Computed values

According to r2SCAN meta-GGA, NbSn2 (No. 139) has an a-axis lattice constant of 3.657 Å, a unit cell dimension c of 9.308 Å, a crystallographic density Dx of 8.815 g/cc and a mean nearest-neighbour (NN) spacing of 2.984 Å. In the lab, NbSn2 (Fddd) shows a density of 8.08 g/cm³.